DFT results

compound, case, theory, remark, result
gaseous PtO2, name: platinum dioxide, ωB97M-V//ωB97X-D3(BJ), "not checked against measurements; unsure, as CCSD(T) disagrees", electron affinity (vertical) 2.77 eV; EA_adiab 2.98 eV
gaseous RhI, name: rhodium monoiodide, r²SCAN-D4//ωB97X-D3(BJ), "not checked against measurements; probably a little low, as the bonds to iodine come out too short", electron affinity (vertical) 1.67 eV; first VDE of the corresponding monoanion 1.66 eV
gaseous SiCl2, name: silicon dichloride, ωB97M-V//ωB97X-D3(BJ), not checked against measurements, electron affinity (vertical) 0.79 eV; first VDE of the corresponding monoanion 1.29 eV
gaseous Mo(NtBu)2Me2, name: bis(tert-butylimido)dimethylmolybdenum, B2GP-PLYP-D3(BJ)//ωB97X-D3(BJ), not checked against measurements, electron affinity (vertical) -0.16 eV; EA_adiab 0.52 eV; first VDE of the corresponding monoanion 1.01 eV
gaseous PdI, name: palladium monoiodide, B2GP-PLYP-D3(BJ)//ωB97X-D3(BJ), "not checked against measurements; includes a large, rough spin-orbit shift; probably a little low, as the bonds to iodine come out too short", electron affinity (vertical) 2.36 eV; first VDE of the corresponding monoanion 2.37 eV
gaseous RuO2H2, name: dihydridodioxoruthenium, ωB97M-V//ωB97X-D3(BJ), "not checked against measurements; unsure, as CCSD(T) disagrees", electron affinity (vertical) 1.65 eV; first VDE of the corresponding monoanion 2.51 eV
gaseous CrCp, name: (cyclopentadienyl)chromium, B2GP-PLYP-D3(BJ)//ωB97X-D3(BJ), not checked against measurements, electron affinity (vertical) 0.78 eV; EA_adiab 0.87 eV; first VDE of the corresponding monoanion 0.97 eV
gaseous ICN, name: cyanogen iodide, B2GP-PLYP-D3(BJ)//ωB97X-D3(BJ), not checked against measurements, electron affinity (vertical) 0.03 eV; EA_adiab 1.58 eV; first VDE of the corresponding monoanion 3.32 eV
gaseous BiI, name: bismuth monoiodide, B2GP-PLYP-D3(BJ)//ωB97X-D3(BJ), "not checked against measurements; probably a little low, as the bonds to iodine come out too short", electron affinity (vertical) 1.49 eV
gaseous Cu(NH2)(acac), name: (acetylacetonato)(amido)copper, B2GP-PLYP-D3(BJ)//ωB97X-D3(BJ), not checked against measurements; the double hybrid and the other functionals disagree, electron affinity (vertical) 1.58 eV; EA_adiab 2.26 eV; first VDE of the corresponding monoanion 3.28 eV
gaseous CoOI2, name: diiodooxocobalt, r²SCAN-D4//ωB97X-D3(BJ), "not checked against measurements; a ground state's spin is unsure; an electronic state is unsure; not a one-electron transition, so may not be a spectrum's first strong band; probably a little low, as the bonds to iodine come out too short", electron affinity (vertical) 3.39 eV
gaseous MnMe(CO)3, name: tricarbonyl(methyl)manganese, ωB97M-V//ωB97X-D3(BJ), not checked against measurements; the double hybrid and the other functionals disagree; a ground state's spin is unsure, electron affinity (vertical) 1.16 eV; EA_adiab 1.52 eV
gaseous Ru(CO)2, name: dicarbonylruthenium, B2GP-PLYP-D3(BJ)//ωB97X-D3(BJ), not checked against measurements; an electronic state is unsure, electron affinity (vertical) 1.03 eV
gaseous Mo(OMe)3, name: trimethoxomolybdenum, B2GP-PLYP-D3(BJ)//ωB97X-D3(BJ), not checked against measurements; spin-contaminated; an electronic state is unsure, electron affinity (vertical) 0.02 eV
gaseous Ni(OH)(acac), name: (acetylacetonato)(hydroxo)nickel, ωB97M-V//ωB97X-D3(BJ), not checked against measurements; the double hybrid and the other functionals disagree, electron affinity (vertical) 0.77 eV
gaseous Mo(MeCp)(CO)2(NO), name: dicarbonyl(methylcyclopentadienyl)(nitrosyl)molybdenum, r²SCAN-D4//ωB97X-D3(BJ), not checked against measurements, electron affinity (vertical) 0.29 eV; EA_adiab 0.93 eV; first VDE of the corresponding monoanion 1.52 eV
gaseous W(CO)(N2), name: carbonyl(dinitrogen)tungsten, ωB97M-V//ωB97X-D3(BJ), "not checked against measurements; a ground state's spin is unsure; spin-contaminated; lacks the spin-orbit correction; not a one-electron transition, so may not be a spectrum's first strong band", electron affinity (vertical) 1.08 eV
gaseous NiOF, name: fluorooxonickel, PBE0-D3(BJ)//ωB97X-D3(BJ), not checked against measurements, electron affinity (vertical) 2.98 eV; EA_adiab 3.00 eV; first VDE of the corresponding monoanion 3.09 eV
gaseous GeCl2I, name: dichloroiodogermyl radical, r²SCAN-D4//ωB97X-D3(BJ), "not checked against measurements; probably a little low, as the bonds to iodine come out too short", electron affinity (vertical) 2.83 eV; first VDE of the corresponding monoanion 4.08 eV
gaseous Ni(PH3), name: (phosphine)nickel, B2GP-PLYP-D3(BJ)//ωB97X-D3(BJ), not checked against measurements; the double hybrid and the other functionals disagree; an electronic state is unsure, electron affinity (vertical) -1.35 eV
gaseous PtCl, name: platinum monochloride, ωB97M-V//ωB97X-D3(BJ), "not checked against measurements; unsure, as CCSD(T) disagrees; includes a large, rough spin-orbit shift", electron affinity (vertical) 2.02 eV; EA_adiab 2.03 eV; first VDE of the corresponding monoanion 2.04 eV
gaseous InH2I, name: dihydridoiodoindium, r²SCAN-D4//ωB97X-D3(BJ), "not checked against measurements; probably a little low, as the bonds to iodine come out too short", electron affinity (vertical) 0.66 eV; first VDE of the corresponding monoanion 2.05 eV
gaseous ZrHCl2, name: dichlorohydridozirconium, ωB97M-V//ωB97X-D3(BJ), not checked against measurements; spin-contaminated, electron affinity (vertical) 1.08 eV
gaseous NiCp2, name: bis(cyclopentadienyl)nickel, B2GP-PLYP-D3(BJ)//ωB97X-D3(BJ), not checked against measurements, electron affinity (vertical) 0.64 eV; adiabatic electron affinity (AEA) for forming the rearranged anion 1.23 eV; vertical detachment energy of the isomerized anion 2.18 eV